Simulation summary

BaSr3Te4 (Pm-3m, no. 221) by r2SCAN+rVV10 => gap slope with pressure -69.5 meV/GPa, calculated gap slope with log volume 2.46 eV, calculated least direct gap slope with log volume 2.46 eV, hydrostatic bulk modulus 35.4 GPa
CoSc7Cl12 (R-3) by r2SCAN => gap slope with pressure -70.6 meV/GPa, calculated gap slope with log volume 2.03 eV, calculated least direct gap slope with log volume 1.86 eV, hydrostatic bulk modulus 28.8 GPa
K5AuO2Se (P4/mmm, no. 123) by r2SCAN+rVV10 => gap slope with pressure -27.0 meV/GPa, calculated gap slope with log volume 0.76 eV, calculated least direct gap slope with log volume 0.59 eV, hydrostatic bulk modulus 28.2 GPa
C22H24O6S2 (P-1, no. 2) by r2SCAN+rVV10 => gap slope with pressure -83.7 meV/GPa, calculated gap slope with log volume 1.15 eV, calculated least direct gap slope with log volume 1.15 eV, hydrostatic bulk modulus 13.8 GPa